[ωB97M-V//r2SCAN+rVV10] amorphous SiO2 with 4.1 OH per 100 Å² of surface, reaction O-H* + Mn(iPr-amd)2 → O-Mn(iPr-amd)* + HiPr-amd (Mn(iPr-amd)2 = bis(N,N'-diisopropylacetamidinato)manganese) at a full inhibitor layer of (dimethylamino)trimethylsilane (bound by SiMe3(NMe2) + H* → SiC3H9* + C2H7N; 2.8 per nm²), slab cell with a surface area of 1.45 nm² (remark: not checked against measurements; one patch of a glass that a learned potential made; the slab has a lower form): ΔE, separated reactants → adsorbed products = 0.61 eV, reaction energy between isolated reactants and isolated products = 0.20 eV
[optB88-vdW//r2SCAN+rVV10] clean (10-10) facet of Ru, reaction Ru(EtCp)2 → Ru(EtCp)* + EtCp* (Ru(EtCp)2 = bis(ethylcyclopentadienyl)ruthenium), slab cell with a surface area of 0.92 nm² (remark: not checked against measurements; its electronic state is in doubt; r2SCAN+rVV10's magnetism here may be an artefact): reaction energy before product desorption, relative to the separated reactants, with the surface annealed = -3.55 eV
[r2SCAN+rVV10] clean (111) facet of Cu, reaction Hf(MeCp)2Me2 → C14H19Hf* + H* (by C-H scission; Hf(MeCp)2Me2 = dimethylbis(methylcyclopentadienyl)hafnium), slab cell with a surface area of 1.48 nm² (remark: not checked against measurements): ΔE, separated reactants → adsorbed products = -0.83 eV
[ωB97M-V//r2SCAN+rVV10] amorphous HfO2 with 6.7 OH per nm², reaction C8H11O3Si* + H* → C8H12O3Si at a full inhibitor layer of trimethoxy(phenyl)silane (bound by SiPh(OMe)3 + H* → SiC8H11O2* + CH4O; 2.5 per nm²), 1.19 nm² cell (remark: r2SCAN+rVV10 missed its lab check on layers' densities and losses; one patch of a glass that a learned potential made): reaction energy before product desorption = 0.86 eV, overall reaction energy to the desorbed, non-interacting products = 2.38 eV, energy cost of desorbing the volatile by-product = 1.52 eV
[RPBE//r2SCAN+rVV10] pristine (100) surface of TiN, reaction C5H13O2Si* + H2O → C5H14O3Si + H* at a full inhibitor layer of trimethoxy(propyl)silane (bound by Si(nPr)(OMe)3 → SiC5H13O2* + CH3O*; 1.7 per nm²), slab cell with a surface area of 1.78 nm² (remark: r2SCAN+rVV10 missed its lab check on layers' densities and losses; its electronic state is in doubt; other bonds change too): ΔE, separated reactants → adsorbed products = -0.16 eV, energy cost of desorbing the volatile by-product = -1.32 eV
[ωB97M-V//r2SCAN+rVV10] H-terminated Si(100)-(2×1), one H per surface dimer atom, reaction C4H10O3P* + H2 → BuPO3H2 + H* at a full inhibitor layer of butylphosphonic acid (bound by BuPO3H2 + H* → PC4H10O3* + H2; 5.1 per nm²), slab cell with a surface area of 1.18 nm² (remark: r2SCAN+rVV10 missed its lab check on layers' densities and losses): reaction energy between isolated reactants and isolated products = 1.67 eV
[optB88-vdW//r2SCAN+rVV10] clean (110) facet of W, reaction C11H26NSi* + H2O → C11H27NOSi + H* at a full inhibitor layer of (dimethylamino)dimethyl(octyl)silane (bound by SiMe2(nOct)(NMe2) → SiC11H26N* + CH3*; 1.3 per nm²), slab cell with a surface area of 1.48 nm² (remark: r2SCAN+rVV10 missed its lab check on layers' densities and losses; the reference surface relaxed to a lower form): ΔE, separated reactants → adsorbed products = -1.00 eV, reaction energy between isolated reactants and isolated products = 1.14 eV, energy cost of desorbing the volatile by-product = 2.15 eV
[ωB97M-V//r2SCAN+rVV10] amorphous Si3N4 with 4.3 NH2 and 4.3 NH per nm², reaction N-H* + MoO2Cl2 → N-MoO2Cl* + HCl at a full inhibitor layer of octylphosphonic acid (bound by OctPO3H2 + NH2* → PC8H18O3* + NH3; 4.3 per nm²), less one molecule per cell,, 1.16 nm² cell (remark: not checked against measurements; its edge-sharing tetrahedra may be unusually reactive; one patch of a glass that a learned potential made; the reference layer relaxed to a lower form; the slab has a lower form): ΔE, separated reactants → adsorbed products = 0.22 eV
[optB88-vdW//r2SCAN+rVV10] bare cubic TaN(100), distorted, reaction [C2H3O2]* + Ta(NMe2)5 → NMe2* + [C2H3O2]Ta(NMe2)4* (Ta(NMe2)5 = pentakis(dimethylamido)tantalum) at a full inhibitor layer of acetic acid (bound by AcOH → C2H3O2* + ½ H2; 5.2 per nm²), less one molecule per cell,, slab cell with a surface area of 1.54 nm² (remark: not checked against measurements; its electronic state is in doubt; other bonds change too; the ideal slab's distortion is peculiar to this cell): ΔE, separated reactants → adsorbed products = -0.31 eV